DFT results

r2SCAN gives a V_Cs (q = 0) center (12-fold site) in Cs₃NbO₈ (I4̄2m) (48 atoms per supercell) an average outward displacement of the defect's nearest neighbors of 0.081 angstrom and a greatest distance moved by any host atom of 0.220 angstrom. r2SCAN gives a sheet of CrCl3 an IP of 7.42 eV. AM05 gives a Nb_Al (q = 0) center in AlNbO₄ (I4̄m2) (30-atom cell, chemical potentials of the pure elements) (remark: doubtful: it includes the strain energy of another functional's geometry) a formation energy E_f of 1.18 eV. LDA gives CdZnSe₂(112̄0) (P3m1) (4.1 Å thick film) a γ_surf of 0.36 J m-2. LDA gives the (11-20) surface of InGaNAs (P3m1) (5.6 Å film) a CBM depth below vacuum of 4.91 eV. PBE gives Cs₂SnI₆ double perovskite a calculated smallest valence-to-conduction band gap at the same k-point of 0.261 eV. optB88-vdW gives a sheet of In3Se2S (Cm) (1 layer) an electron effective mass m* of 0.20 m₀. r2SCAN+rVV10 gives Sn substituting for Bi (next to 4 Se and 2 Te) in BiSbSeTe2 (P1) (1 in 6) a ΔE_sub of 0.24 eV. HSEsol predicts that InGaSb₂(112̄0) (P3m1) (8.9 Å thick film) has a CBM depth below vacuum of 3.74 eV. PET-OMat-S+D3(BJ) (machine-learned potential) gives Cs₂Ca₂BrCl₅ (I4/mmm) a cell volume per atom of 32.3 Å³ per atom. PBE gives Cu₃Ga(0001) (P6₃/mmc) (4.3 Å thick film) a mean nearest-neighbour distance of 2.615 angstrom, a z_max − z_min of the slab's atomic positions of 2.423 angstrom and a minimum interatomic distance of 2.611 angstrom. LDA gives HgSO₄(100) (Pmn2₁) (9.8 Å thick film) a CBM depth below vacuum of 6.44 eV. PBEsol predicts that the (001) surface of SrF2 (Pnma) (14.8 Å film) has an IP of 7.23 eV. Experiment gives SrF2 (Fm-3m) an ionisation energy of 10.96 eV (printed as work function, Fermi energy plus half the gap). RPBE predicts that a (110) film of SiO2 (about 9 Å thick, with Se for the outermost O) (remark: doubtful) has an electronic DOS in a window of about ±0.2 eV centered on the Fermi energy of 0.133 states/eV per atom. LDA predicts that HfSnO₄ (Cmmm) (remark: doubtful: it includes the strain energy of another functional's geometry) has an enthalpy of formation of -3.01 eV atom⁻¹. r2SCAN gives Bi₂Sb₂SeTe₅(010) (Cm) (8.6 Å thick film) a CBM depth below vacuum of 4.13 eV. SCAN gives TaNbC₂ (R3̄m) an electronic DOS in a window of about ±0.4 eV centered on the Fermi energy of 0.331 states/eV per atom. PBEsol predicts that La₃YAl₄O₁₂ (Im3̄m) has an enthalpy of formation of -3.37 eV atom⁻¹. PET-OMAD-S (machine-learned potential) gives AlIn₂Ga₂P₅ (I4̄m2) a Hill shear modulus of 36.77 GPa, an aggregate Young's modulus Y (VRH) of 94.50 GPa, a C11 of 130.8 GPa, a C12 of 32.11 GPa, a C13 of 56.67 GPa and a C33 of 107.1 GPa. PBEsol gives a Ru_Ni (q = 0) center in RuNiAl₂ (Fm3̄m) (32-atom cell, chemical potentials of the pure elements) a formation energy E_f of -0.51 eV. PBE predicts that Pb substituting for Sb in YPtSb (F-43m) (1 in 8) has a lattice parameter a of 6.632 angstrom, an average bond length at the dopant site (4 nearest neighbors) of 2.910 angstrom and a per-atom volume change ΔV/V_0 of 0.793 %. HSE06 gives P substituting for Te (next to 3 Mo) in WMoTe4 (P-6m2) (1 in 16) (remark: doubtful: the step to a band edge, which was taken from another method's bands, may not hold here) a calculated HOMO-LUMO gap of 0.000 eV. r2SCAN+D3(BJ) predicts that MoWS₂Se₂ (P3m1) has a lattice parameter a of 3.232 angstrom and a c-axis lattice parameter of 25.43 angstrom. PBE predicts that YScAl₂N₄(112̄0) (R3̄m) (6.2 Å thick film) has an IP of 3.58 eV.